{"compound": "amorphous InGaZnO4 with a surface OH concentration of 6.9 per nm²", "system": "reaction O-Si(SiCl3)Cl2* + H2O → O-Si(SiCl3)Cl(OH)* + HCl (co-reactant's ligand exchange; following O-H* + Si2Cl6 → O-Si(SiCl3)Cl2* + HCl; the grafted Si is bonded to one O of the surface; SiCl3 = trichlorosilyl), cell cross-section 1.16 nm² parallel to the surface", "method": "rev-vdW-DF2//r2SCAN+rVV10", "remark": "r2SCAN+rVV10 missed its lab check on barriers; one patch of a glass that a learned potential made", "ΔE‡ (from an intermediate) [eV]": 0.86, "transition-state energy relative to the separated reactants [eV]": 0.03, "backward barrier from an intermediate [eV]": 0.65, "overall reaction barrier, maximum energy rise from any state to a subsequent state, including product desorption [eV]": 0.86}
{"compound": "EI fragmentation Fe(CO)(NO)2 + e⁻ → [NO]⁺ + Fe(CO)(NO) + 2e⁻ (gas phase)", "method": "r2SCAN-D4//ωB97X-D3(BJ)", "remark": "not checked against measurements", "thermodynamic threshold (T = 0 K) [eV]": 12.14}
{"compound": "adsorbed WO2Cl2 on Si-terminated tetragonal WSi2(112)", "method": "rev-vdW-DF2", "adsorption-induced change in zero-point energy [eV]": 0.02, "net Bader charge of the adsorbate [e]": -1.88, "Δφ on adsorption at 1.24 nm² per adsorbate [eV]": 0.49, "wavenumber of the stiffest harmonic adsorbate mode [1/cm]": 640}
{"compound": "NCCHO/Cu(111) adsorption system", "method": "optB88-vdW//rev-vdW-DF2", "remark": "the same calculation in rev-vdW-DF2 missed its lab check on binding energies", "adsorption Gibbs free energy ΔG_ads(T, p) at T = 200 °C and p = 10 Pa, harmonic approximation [eV]": 0.58, "adsorption Gibbs free energy ΔG_ads(T, p) at T = 300 °C and p = 10 Pa, harmonic approximation [eV]": 0.83, "adsorption Gibbs free energy ΔG_ads(T, p) at T = 400 °C and p = 10 Pa, harmonic approximation [eV]": 1.09}
{"compound": "OH-terminated amorphous HfO2 (6.7 OH nm⁻²)", "system": "reaction PH2(tBu) → C4H10P* + H* (by P-H scission, with the H going to the surface's O; PH2(tBu) = (tert-butyl)phosphine), cell footprint 1.19 nm²", "method": "HSE06-D3(BJ)//r2SCAN+rVV10", "remark": "not checked against measurements; one patch of a glass that a learned potential made; other bonds change too", "reaction energy from the separated reactants to the adsorbed products, with the surface annealed [eV]": -0.44}
{"compound": "P* on Mo(321)", "method": "rev-vdW-DF2", "remark": "this method missed its lab check", "formation energy ΔEf with respect to gaseous PH3 and H2 [eV]": -2.69}
{"compound": "the gas-phase dissociation ReOCl2⁺ → ReOCl + Cl⁺", "method": "ωB97M-V//ωB97X-D3(BJ)", "remark": "not checked against measurements; a ground state's spin is unsure", "dissociation energy at 0 K [eV]": 8.11}
{"compound": "thermal ALD of Ir on Ir(111) from Ir(CH2CHCHCH2)Cp, then chd", "system": "doses: 10 Pa for 2 s then 100 Pa for 10 s, with 5 s purges, chd: 1,3-cyclohexadiene", "method": "a mean-field microkinetic model on r2SCAN+rVV10//rev-vdW-DF2 (worse than guessing on published processes)", "remark": "this model missed its lab check; the model has no sink for the precursor's carbon, so any that stays limits growth; no sign that the precursor is stable", "high-temperature end of the ALD window for a scan from 50 to 400 °C [°C]": 200}
{"compound": "process ReBr(g) + e⁻ → Re⁺(g) + Br(g) + 2e⁻", "method": "PBE0-D3(BJ)//ωB97X-D3(BJ)", "remark": "not checked against measurements; a ground state's spin is unsure", "thermodynamic threshold (T = 0 K) [eV]": 10.39}
{"compound": "Ru(CH2CHCH)/Ru(0001) adsorption system", "method": "rev-vdW-DF2", "net Bader charge of the adsorbate [e]": -0.41, "Δφ on adsorption at 1.02 nm² per adsorbate [eV]": -0.73, "wavenumber of the stiffest harmonic adsorbate mode [1/cm]": 3018}
{"compound": "anion-substituted WZ Al0.75Sc0.25N ([As] = 8.33% of anions)", "system": "fully relaxed Al36Sc12N44As4 supercell, one special quasi-random structure", "method": "LDA", "ε⊥(0) relative to c at fixed strain": 11.06, "ε∥(0) for E ∥ c at fixed strain": 16.13}
{"compound": "surface reaction PF2* → PF* + F* on the Si-terminated MnP-type RhSi(011) surface (axes b < a < c)", "method": "harmonic transition-state theory on optB88-vdW//rev-vdW-DF2", "remark": "the same calculation in rev-vdW-DF2 missed its lab check on barriers", "log10 of the forward rate coefficient in s⁻¹ at 200 °C": 10.0, "log10 of the forward rate coefficient in s⁻¹ at 300 °C": 10.5, "log10 of the forward rate coefficient in s⁻¹ at 400 °C": 10.8, "lg(k_rev/s⁻¹) at 300 °C, site-normalised, unit coverages": 0.2}
{"compound": "W_3 adsorbed on F-covered α-cristobalite SiO2(101) (4.9 F/nm²)", "system": "adsorption only, no surface reaction", "method": "r2SCAN+rVV10", "remark": "this method missed its lab check; a much lower form may have been missed; rests on an intact structure that is metastable against reacting with the surface; the flat form isn't level", "energy of the heaped or upright form less the flat-lying form [eV]": 0.89}
{"compound": "an O vacancy holding one H in amorphous Ga-Zn oxide (Ga:Zn = 2:1)", "system": "24 sampled sites that can trap electrons, Fermi level at the conduction band minimum", "method": "HISS", "remark": "a learned potential made the glass; not checked against measurements", "fraction of sites where charge state -1 has the lowest formation energy [%]": 58, "fraction of sites where charge state +1 has the lowest formation energy [%]": 42}
{"compound": "gaseous SiH3(hmds)", "system": "name: (bis(trimethylsilyl)amino)silane", "method": "B2GP-PLYP-D3(BJ)//ωB97X-D3(BJ)", "remark": "not checked against measurements", "ionization energy without geometry relaxation [eV]": 8.88, "adiabatic ionization energy (AIE) [eV]": 8.34}
{"compound": "the gas-phase dissociative electron attachment e⁻ + BCl2(NH3) → BCl2⁻ + NH3", "method": "ωB97M-V//ωB97X-D3(BJ)", "remark": "not checked against measurements", "thermodynamic threshold (T = 0 K) [eV]": -0.36}